With DFT-HSE06, we obtain for Ba3 Ge6 N4 O9 (space group P3) a theoretical smallest direct band-gap energy E_g,dir of 4.87 eV and a bandgap calculated with spin–orbit coupling (SOC) of 4.76 eV.